| Crystal | Symmetry | Method | Shear modulus [GPa] | Young's modulus [GPa] |
|---|---|---|---|---|
| HfCo2Ge | No. 62 | r²SCAN | 67 | 177 |
| Na3AgPd2Te4 | Pmn21 | r²SCAN+rVV10 | 12 | 32 |